First-principles data

compound & symmetry & theory & density of electronic states g(E) within roughly 0.4 eV on either side of the Fermi level [states/eV per atom] & Voigt–Reuss–Hill shear modulus [GPa] & Young's modulus (Voigt–Reuss–Hill average) [GPa] & highest phonon frequency at q = 0 for the cell used in the calculation [cm⁻¹] & isotropic Poisson ratio (VRH) \\
\hline
WHfTeS$_3$ & Cm, #8 & rVV10 & 0.528 & 22.77 & 56.82 & 331.7 & 0.248 \\